First-principles data

- nitrogen vacancy with S added, close to the interface between SiO₂ and Si₃N₄, 1.1 Å into the a-SiO₂ from interface 1: r2SCAN (remark: one site in one model; a metastable level in HSE06; the same calculation in HSE06 missed its lab check) transition level above valence band of amorphous Si3N4 (+1/0) 1.99 eV, transition level above valence band of amorphous Si3N4 (0/-1) 2.01 eV